Calculations on In4Ga3PAs6 (No. 160) (-1.5% [0001] uniaxial strain) with PBE yield a ΔE vs. the undeformed cell of 1.868 meV/atom and an applied uniaxial stress (σ > 0 for tension) of -1.462 GPa.
With PBE+D3(BJ), we obtain for defect chalcopyrite HgGa2Se4 (I-4) a V/N of 25.7 Å³ per atom.
With PET-OMAD-S (machine-learned potential), we obtain for ZrMoN2 (No. 164) (P-3m1 chemical order, 8% hetero-pairs) a polycrystalline shear modulus in the Voigt-Reuss-Hill approximation of 140.3 GPa, an E_Hill of 360.9 GPa, an ω_max(Γ) of the simulation cell of 569.1 cm⁻¹, an energy difference ΔE with respect to the P3m1 ordered configuration of 2.703 meV/atom, an isotropic Poisson ratio (VRH) of 0.285 and a polycrystalline longitudinal elastic wave velocity vl of 7.552 km s⁻¹.
With PBEsol, we obtain for Fe3GaBi (No. 166) (+1.6% (0001) biaxial strain) a magnetic moment of 1.29 Bohr magnetons per atom.
With PBEsol, we obtain for LaScO3 (lanthanum scandate) (No. 156) (remark: doubtful: the cell is unstable against strain in DFT) a stiffness matrix element C11 of 201.9 GPa, a stiffness matrix element C12 of 157.3 GPa, a stiffness matrix element C13 of 83.62 GPa, a stiffness matrix element C33 of 142.3 GPa and a stiffness matrix element C44 of 66.85 GPa.
With PBE, we obtain for LiNi4Au2Cd (No. 47) (remark: doubtful: it includes the strain energy of another functional's geometry) a formation energy per atom of 0.14 eV atom⁻¹.
Calculations on gamma′-TaCo3 (-1.5% (110) biaxial strain) with PBEsol yield a calculated band gap of 0.00 eV.
With PET-OMAD-S (machine-learned potential), we obtain for ordered W0.5Mo0.5N (No. 164) a V/N of 9.9 Å³ per atom.
With r2SCAN, we obtain for ordered Hf1.5Ti0.5N (No. 38) a calculated band gap of 0.00 eV.
With MACE-MPA-0 (machine-learned potential), we obtain for Ba2CrReO6 (No. 225) a K0 of 116 GPa.
With LDA, we obtain for VB (vanadium monoboride) (No. 225) (-0.75% [110] uniaxial strain) a total DOS at the Fermi energy of 0.263 states/eV per atom, an average band velocity magnitude at EF of 4.376 10⁵ m/s, a ΔE vs. the undeformed cell of 0.579 meV/atom and an applied uniaxial stress (σ > 0 for tension) of -2.652 GPa.
Calculations on ordered InSe0.5S0.5 (No. 187) with r2SCAN+rVV10 yield a mh* (harmonic average over directions) of 0.282 m_0.
Calculations on BaBrI (No. 216) (4 GPa) with MACE-MPA-0+D3(BJ) (machine-learned potential) yield a lowest zone-center optical phonon frequency (negative if imaginary) of 105.5 cm⁻¹.
With LDA, we obtain for Co2Al (P-3m1) a calculated band gap of 0.00 eV.
With PBEsol, we obtain for BaAgNiP2 (I-4m2) an a-axis length of 4.115 Å, a c-axis length of 11.53 Å, a density ρ of 6.223 g cm⁻³ and an average nearest-neighbor distance of 2.592 Å.
Calculations on Ba2SrTi3O9 (Pmm2) (+1% uniaxial strain along [100], other dimensions held) with PBE yield a ΔE vs. the undeformed cell of 0.982 meV/atom and an applied uniaxial stress (σ > 0 for tension) of 2.563 GPa.
With r2SCAN+rVV10, we obtain for WReS4 (No. 187) (6 GPa) an electronic DOS in a window of about ±0.2 eV centered on the Fermi energy of 0.548 states/eV per atom.
With PBEsol, we obtain for ZrWN2 (No. 123) (3 GPa) an a-axis length of 3.113 Å, a c-axis length of 4.400 Å, a density ρ of 11.80 g cm⁻³, an average nearest-neighbor distance of 2.200 Å, a shortest center-to-vertex distance in the W coordination polyhedron of 2.200 Å and a longest W–neighbour distance in the first coordination sphere of 2.201 Å.
With PBEsol, we obtain for TaVCN (No. 157) (+0.75% [11-20] uniaxial strain) an electronic DOS in a window of about ±0.4 eV centered on the Fermi energy of 0.608 states/eV per atom, a ΔE vs. the undeformed cell of 0.822 meV/atom and an applied uniaxial stress (σ > 0 for tension) of 3.665 GPa.
With PBEsol, we obtain for ordered Ge0.5Si0.5O2 (No. 164) an a-axis length of 5.412 Å, a c-axis length of 8.943 Å, a density ρ of 2.412 g cm⁻³ and an average nearest-neighbor distance of 1.652 Å.
With PBEsol, we obtain for cubic potassium tantalate (-4.5% [111] uniaxial strain) (remark: doubtful) a mh* (harmonic average over directions) of 1.493 m_0.
Calculations on ordered W0.75Mo0.25Se0.75Te1.25 (No. 6) (+0.8% [010] uniaxial strain) with PBE+D3(BJ) yield an electronic DOS in a window of about ±0.4 eV centered on the Fermi energy of 0.295 states/eV per atom, a ΔE vs. the undeformed cell of 0.498 meV/atom and an applied uniaxial stress (σ > 0 for tension) of 0.852 GPa.
With PBE, we obtain for ordered AlAs0.5P0.5 (No. 115) (-1% [110] uniaxial strain) a calculated band gap of 1.21 eV.
Calculations on Zn7S5Se2 (R3m) with PBEsol yield a density ρ of 4.574 g cm⁻³, an average nearest-neighbor distance of 2.340 Å, an a-axis length of 3.845 Å, a c-axis length of 65.99 Å and a mean bond length between the Zn site and its 4 nearest neighbours of 2.356 Å.